DFT results

formula, symmetry, system, theory, remark, formation energy [eV]
rhombohedral Ga5AlAs6, "R3, no. 146", "neutral Ga on the Al site, 48-atom cell, from the pure elements", DFT (LDA), doubtful: it includes the strain energy of another functional's geometry, 0.34
cubic ordered Mg0.75Zn0.25O, "Pm-3m, no. 221", "neutral O vacancy (next to 4 Mg and 2 Zn), 32-atom cell, from the pure elements", SevenNet-l3i5 (machine-learned potential), -, 5.44